Calculated properties

When gaseous NbI4 (name: niobium tetraiodide) is calculated with ωB97X-D3(BJ), the Nb-I distance (center to ligand) is 2.579 Å, the smallest I-Nb-I angle is 107 degrees and the largest I-Nb-I angle is 111 degrees.